First-principles data

crystal; space group; case; functional; remark; me* [m0]
ordered GaTe0.125Se0.375S0.5; -; isolated sheet; r2SCAN meta-GGA; -; 0.34
tetragonal ordered MgScIn0.5Ga0.5C2; I-42m, No. 121; -; DFT (PBEsol); -; 0.23
trigonal BaO9Sr2Zr3; P-3m1, No. 164; -; DFT (PBE); -; 0.51
Cu3In2AlO6; C2/m; -; RPBE; -; 0.48
Zn3SSeTe; Cm; -; PBE+D3(BJ); -; 0.10
monoclinic BiSb3Te6; Pm, No. 6; isolated sheet, 1 layer thick; PBE+D3(BJ); -; 0.10
monoclinic AlInN6Sc4; Cm, No. 8; -; DFT (PBEsol); -; 0.39
trigonal PtS2 (platinum disulfide); P-3m1, No. 164; isolated sheet, 3L; PBE+D3(BJ); -; 0.38
monoclinic AsPSnZn; Cc, No. 9; -; DFT (PBEsol); -; 0.03
monoclinic ordered In0.4Ga0.2Al0.4P; Cm, No. 8; -; DFT (PBE); -; 0.12
rhombohedral HfSe6Zr2; R-3, No. 148; isolated sheet, 2L; r2SCAN+D3(BJ); -; 0.41
cubic Ni3PtSi4Ti4; P-43m, No. 215; -; DFT (PBEsol); -; 0.88
monoclinic MoS6W2; Cm, No. 8; -; SCAN; doubtful; 0.51
tetragonal AlGaO6Te; P-421m, No. 113; -; DFT (PBE); -; 0.28
GeCrTe3; R-3; sheet, 2 layers; r2SCAN meta-GGA; -; 0.51
monoclinic PtS2Se2Sn; P2/m, No. 10; isolated sheet, 2L; PBE+D3(BJ); -; 1.21
monoclinic Ge6S4Se2Sn3Te3; Cm, No. 8; -; DFT (PBE); -; 0.21
rhombohedral ordered LiTa0.25Nb0.75O3; R3, No. 146; -; DFT-LDA; doubtful; 1.21
Na2TaNbO6; P4/m; -; DFT-LDA; -; 0.40
PbHgSe2; R3m; -; rev-vdW-DF2; -; 0.73
Sn2S3Se; Cm; sheet, 2 layers; PBE+D3(BJ); doubtful; 0.37
monoclinic SeS2 (selenium disulfide); C2, No. 5; -; r2SCAN+D3(BJ); doubtful: it relaxed to a cell whose proportions differ from the given one's by over 8%; 0.87
PbSe (lead selenide); -; isolated sheet; revTPSS; -; 0.13
orthorhombic Ba3O9SnZr2; Cmmm, No. 65; -; DFT-LDA; -; 0.60
monoclinic Al4GaInN6; Cm, No. 8; -; DFT (PBEsol); -; 0.25
monoclinic Al2B3GaIn2P8; Pm, No. 6; -; DFT (PBEsol); -; 0.35
monoclinic ordered Mg0.8Zn0.2O; C2/m, No. 12; -; WC; -; 0.32
rhombohedral BiSbSe2Te; R3m, No. 160; isolated sheet, 2L; r2SCAN+D3(BJ); -; 0.11
orthorhombic BN2Sc; Pmc21, No. 26; -; DFT (PBEsol); -; 0.91
triclinic Li4O8SSe; P-1, No. 2; -; DFT (PBE); -; 1.05
SbPO4; P21/m; sheet, 1 layer; r2SCAN+D3(BJ); -; 2.20
orthorhombic AlAs2GaIn4P4; C222, No. 21; -; DFT (PBEsol); -; 0.06